Task: estimate the r²SCAN result for orthorhombic Ag₂Cu₇Al₃ (#44).
Answer: lattice constant a 3.674 Å, lattice constant b 11.13 Å, lattice constant c 7.688 Å, density 7.836 g/cm³, mean distance to the nearest neighbour 2.540 Å and shortest distance between two atoms 2.505 Å

Task: estimate the GAM result for a (010) thin film of Ba₂PtAuAl₄ (≈8-Å-thick layer, indices in the ordered crystal's lattice basis).
Answer: work function 3.63 eV

Q: What does LDA+SOC give for hexagonal Pt₂Si₃ (#194)?
A: The density of states within about 0.4 eV of the Fermi level is 0.282 states/eV per atom.

Task: estimate the r2SCAN+rVV10 result for rhombohedral CdCoC₂O₆ (#148).
Answer: calculated widest gap near the Fermi level 1.538 eV and calculated gap between filled and empty levels 1.538 eV

Task: estimate the HSE result for Mg2Zn3S2O3 (P1).
Answer: elastic Debye temperature 411.8 K

Task: estimate the MS0 result for the (001) surface of orthorhombic CsHg₂GaSe₄ (#23) (13.7 Å thin film) (remark: doubtful: it includes the strain energy of another functional's geometry).
Answer: surface energy 0.11 J/m²

Q: What does GGA-PBEsol give for triclinic MgIn₂SeSTe₂ (#1)?
A: The calculated band gap is 1.07 eV.

Task: estimate the r²SCAN result for a (0001) thin film of TiZn₃ (approximately 8 Å thick, with Cd on the outermost Zn sites).
Answer: density of states within about 0.2 eV of the Fermi level 0.482 states/eV per atom, spin polarisation near the Fermi level 30.60 % and largest spin moment on one atom 1.369 μB